{"formula": "a-InGaZnO4 at a low density of 5.24 g/cm³", "case": "In atom (bonded to 5 O; to 6 O without the defect; 2.07 Å from the defect) at an O vacancy (charge 0; the missing O was bonded to 2 In and 2 Zn; nearest metals In at 1.7 Å, Zn at 1.9 Å, In at 2.1 Å, Zn at 2.1 Å and Ga at 3.4 Å)", "xc": "HSE06 on r²SCAN geometries", "remark": "such values missed their lab check, which had only other elements; a learned potential made the glass", "¹¹⁵In quadrupolar coupling constant C_Q [MHz]": -211}
{"formula": "amorphous In-Zn oxide (In:Zn = 2:1)", "case": "In atom (bonded to 5 O; to 6 O without the defect; 3.79 Å from the defect) at interstitial H (charge -1; as a hydroxyl; nearest metals Zn at 2.5 Å, Zn at 2.6 Å, In at 2.6 Å, In at 2.6 Å and In at 2.8 Å)", "xc": "r2SCAN", "remark": "such values missed their lab check, which had only other elements; a learned potential made the glass; it may ionize in a larger cell; metals trap two of the electrons, and in HSE06 such forms are almost never as stable as charge +1; includes a lasting rearrangement of the glass", "¹¹⁵In quadrupolar coupling constant C_Q [MHz]": 228, "η_Q": 0.64}
{"formula": "amorphous indium gallium zinc oxide with an atomic ratio of In:Ga:Zn = 3:1:2", "case": "In atom (neighbours O at 2.06, 2.12, 2.17, 2.20 and 2.25 Å; nearest metal Zn at 3.04 Å; 2.66 Å from the defect) at interstitial H (charge +1; as a hydroxyl; nearest metals Zn at 2.4 Å, In at 2.7 Å, In at 2.7 Å, In at 2.7 Å and Ga at 3.4 Å)", "xc": "HSE06 on r²SCAN geometries", "remark": "such values missed their lab check, which had only other elements; a learned potential made the glass", "¹¹⁵In quadrupolar coupling constant C_Q [MHz]": -318, "η_Q": 0.72}
{"formula": "amorphous form of In2O3", "case": "In atom (bonded to 6 O; 3.56 Å from the defect) at interstitial H (charge -1; as a hydroxyl; nearest metals In at 2.3 Å, In at 2.6 Å, In at 2.7 Å, In at 2.8 Å and In at 3.0 Å)", "xc": "LAK on r²SCAN geometries", "remark": "such values missed their lab check, which had only other elements; a learned potential made the glass; it may ionize in a larger cell; metals trap two of the electrons, and in HSE06 such forms are almost never as stable as charge +1; includes a lasting rearrangement of the glass", "¹¹⁵In quadrupolar coupling constant C_Q [MHz]": 314}
{"formula": "amorphous indium gallium zinc oxide with an atomic ratio of In:Ga:Zn = 4:2:3", "case": "In atom (bonded to 6 O; 3.87 Å from the defect) at an O vacancy holding one H (charge +1; as H on metal; the missing O was bonded to 3 In; nearest metals In at 2.1 Å, In at 2.2 Å, In at 2.4 Å, In at 3.1 Å and In at 3.2 Å)", "xc": "r2SCAN", "remark": "such values missed their lab check, which had only other elements; a learned potential made the glass", "¹¹⁵In quadrupolar coupling constant C_Q [MHz]": -286, "η_Q": 0.72}
{"formula": "amorphous indium gallium zinc oxide with an atomic ratio of In:Ga:Zn = 10:1:1", "case": "In atom (bonded to 6 O; 2.57 Å from the defect) at interstitial H (charge +1; as a hydroxyl; nearest metals In at 2.5 Å, In at 2.6 Å, In at 2.8 Å, In at 2.9 Å and In at 2.9 Å)", "xc": "HSE06 on r²SCAN geometries", "remark": "such values missed their lab check, which had only other elements; a learned potential made the glass; the structure isn't a minimum in HSE06; includes a lasting rearrangement of the glass", "¹¹⁵In quadrupolar coupling constant C_Q [MHz]": 166}
{"formula": "amorphous In-Zn oxide (In:Zn = 1:1)", "case": "In atom (bonded to 6 O at 2.12 to 2.37 Å), defect-free, quenched sample 2", "xc": "r²SCAN with semicore states", "remark": "such values missed their lab check, which had only other elements; a learned potential made the glass", "¹¹⁵In quadrupolar coupling constant C_Q [MHz]": -167}
{"formula": "amorphous oxide of In and Ga in the atomic ratio 3:1", "case": "In atom (bonded to 6 O; 3.36 Å from the defect) at interstitial H (charge -1; as H on metal; nearest metals In at 1.9 Å, In at 2.0 Å, Ga at 3.0 Å, In at 3.1 Å and In at 3.4 Å)", "xc": "r2SCAN", "remark": "such values missed their lab check, which had only other elements; a learned potential made the glass; usually not the lowest form at this charge; includes a lasting rearrangement of the glass", "¹¹⁵In quadrupolar coupling constant C_Q [MHz]": 58, "η_Q": 0.30}
{"formula": "amorphous In-Ga oxide (In:Ga = 1:1)", "case": "In atom (bonded to 6 O at 2.12 to 2.37 Å), defect-free, quenched sample 4", "xc": "r²SCAN with semicore states", "remark": "such values missed their lab check, which had only other elements; a learned potential made the glass", "¹¹⁵In quadrupolar coupling constant C_Q [MHz]": -187}
{"formula": "amorphous indium gallium zinc oxide with an atomic ratio of In:Ga:Zn = 2:1:1", "case": "In atom (bonded to 6 O; 3.87 Å from the defect) (the higher in coupling of 2 such) at an O vacancy holding two H (charge 0; as two H on metals; the missing O was bonded to 2 In and 2 Zn; nearest metals Zn at 2.0 Å, In at 2.1 Å, In at 2.2 Å, Zn at 2.5 Å and Zn at 3.4 Å)", "xc": "LAK on r²SCAN geometries", "remark": "such values missed their lab check, which had only other elements; a learned potential made the glass", "¹¹⁵In quadrupolar coupling constant C_Q [MHz]": 237}